Formula & Symmetry & Case & Functional & Remark & Result \\
\hline
added lithium atom in amorphous SiO$_{2}$ of low density & - & q = +1, mean over supercells & r²SCAN+rVV10 on r²SCAN geometries & not checked against measurements; the glass is a bond-switching model & ΔE‡ for 10 Å migration from the lowest-energy site 0.65 eV \\
otherwise H-covered Si(001)-2×1, with one Ga atom in the nearest like top site that isn't bonded to the site & - & reaction SiH2Cl2(g) → SiH2Cl* + Cl* (dissociative adsorption) at the two atoms of one dimer (bare Si and bare Si), no H on Ga, 2.36 nm² cell & rev-vdW-DF2//r²SCAN+rVV10 & not checked against measurements & ΔE$_{ads}$ before reaction (negative if bound) -0.48 eV; reaction energy with the separated reactants as the zero of energy, to the product -2.27 eV \\
amorphous Ga$_{2}$O$_{3}$ & - & Ga atom (bonded to 5 O; 3.77 Å from the defect) at an O vacancy holding one H (charge -1; as H on metal; the missing O was bonded to 3 Ga; nearest metals Ga at 1.3 Å, Ga at 1.8 Å, Ga at 2.5 Å, Ga at 3.0 Å and Ga at 3.1 Å) & LAK on r²SCAN geometries & such values missed their lab check; a learned potential made the glass; metals trap two of the electrons, and in HSE06 such forms are almost never as stable as charge +1 & ⁷¹Ga quadrupolar coupling constant C_Q -15.0 MHz \\
AlSb & F-43m & interstitial C & r²SCAN+rVV10 with HSE06 band edges & a lower state may be missing; a charge may not be stable; unreliable, as a larger cell changes the relaxation energy greatly & average phonon energy ⟨ħω⟩ for hole trapping at a defect of charge -1 23 meV \\
bare cubic TaN(100), distorted & - & O atom (in C2H3O; bonded to C, and to Ta of the surface) of reacted acetic acid (split into C2H3O (on Ta) and OH (on Ta)), coverage 0.65 per nm² & r²SCAN on r²SCAN+rVV10 geometries & the thin slab distorts; the surface is metastable, as it has a lower form; other products may be lower & O Bader charge (ground state) -1.19 e; atoms-in-molecules (AIM) charge on O with the core vacancy present and its charge counted -0.75 e; Bader electrons gained by the adsorbate upon core-hole creation (overestimates the charge transfer) 0.81 \\
(2×1) Si(100) with H on every dimer atom, one each & - & etch step (*Si)SiF3 + HCl(g) → *SiH + SiClF3(g) (HCl breaking the last Si-Si back bond; once the site has reacted with 2 HF), 1.18 nm² surface cell & ωB97M-V//r²SCAN+rVV10 & not checked against measurements; other bonds change too & reaction energy before product desorption, relative to the separated reactants -0.40 eV \\
Ir single atom on free-standing 1L 1T-PtSe$_{2}$ with one V_Pt & - & - & r²SCAN+rVV10 & this method missed its lab check; a much deeper state that heals the lattice may be missing; a lower state that displaces an atom of the sheet isn't counted & binding strength at the deepest site, measured from the isolated atom (positive if bound) 7.62 eV; formation energy at the most stable site, referenced to bulk Ir -0.03 eV; energy of the most strongly bound site measured from the adatom state on the pristine sheet -3.78 eV \\
amorphous oxide with a metal composition of In:Ga:Zn = 2:3:1 & - & O atom (bonded to 1 In, 1 Ga and 1 Zn; 2.97 Å from the defect) at an O vacancy (charge 0; the missing O was bonded to 2 In, 1 Ga and 1 Zn; nearest metals Ga at 1.6 Å, In at 1.7 Å, Zn at 2.1 Å, In at 2.5 Å and In at 3.5 Å) & HSE06 on r²SCAN geometries & such values missed their lab check; a learned potential made the glass & C_Q(¹⁷O) 5.21 MHz \\